Task: estimate the r2SCAN result for the neutral point defect Coᵢ in MoCoNi₃Si₇ (space group R3m) (36-atom supercell).
Answer: DOS within ~0.4 eV of EF 0.353 states/eV per atom

Q: What does PBE give for Li₅Zn (space group P6̄2m)?
A: The V/N is 17 Å³ per atom.

Q: What does PET-OMat-S (machine-learned potential) give for InGa₂P₂As (space group Imm2)?
A: The Debye temperature (elastic) is 330.4 K.

Q: What does PET-OMat-S (machine-learned potential) give for GeSeS (space group I2₁2₁2₁)?
A: The bulk elastic modulus is 16 GPa.

Task: estimate the r2SCAN result for Th-site Ba in CaBe2Ge2-type Ni₂P₂Th (12.5% Ba).
Answer: DOS within ~0.4 eV of EF 0.393 states/eV per atom

Task: estimate the PBE result for a (112̄0)-oriented Al₅PAs₃Sb surface (space group R3m) (4.1 Å thick film).
Answer: surface energy γ 0.5 J m-2

Task: estimate the PBE result for zinc-blende GaAs (space group F-43m).
Answer: unit-cell parameter a 5.748 Å
Experimentally, it has a = 5.653 Å (300 K, bulk).

Q: What does PBEsol give for the neutral point defect Hᵢ in InAl₂As₃ (space group P3m1) (54-atom supercell)?
A: The maximum host-atom displacement is 0.580 Å.

Task: estimate the PBE result for the neutral point defect Liᵢ in BaGa₄Se₇ (space group Pc) (24-atom supercell, referenced to the pure elements) (remark: doubtful: it includes the strain energy of another functional's geometry).
Answer: E_f -0.6 eV

Q: What does PBEsol give for a slab cut parallel to the (001) plane of CoAl (≈12-Å-thick layer, indices in the ordered crystal's lattice basis)?
A: The unit-cell parameter a is 2.724 Å, the b-axis length is 8.809 Å, the average nearest-neighbor distance ⟨dNN⟩ is 2.445 Å and the distance between the outermost atomic planes is 10.18 Å.

Q: What does r2SCAN give for rock-salt KBr (space group Fm-3m)?
A: The highest zone-center phonon frequency of the computed cell is 126.0 cm⁻¹.

Task: estimate the r2SCAN result for ordered Ba₀.₂₅Sr₀.₇₅ (space group Fm3̄m).
Answer: bulk elastic modulus 11 GPa

Q: What does PET-MAD-S 1.6 (machine-learned potential) give for CSi₇ (space group P3m1)?
A: The V/N is 18 Å³ per atom.

Q: What does LDA give for MnP-type IrSi (space group Pnma)?
A: The enthalpy of formation is -0.7 eV atom⁻¹.
As measured, IrSi (Pnma) has a formation enthalpy of -133.89 kJ/mol, or -0.69383 eV/atom.

Q: What does PBEsol give for the (010) surface of MoP2 (space group Cmc21) (11.2 Å film)?
A: The DOS within ~0.2 eV of EF is 0.263 states/eV per atom.

Q: What does PBEsol give for the (11-20) surface of ScAlN2 (space group P3m1) (6.7 Å film)?
A: The surface energy γ is 1.6 J m-2.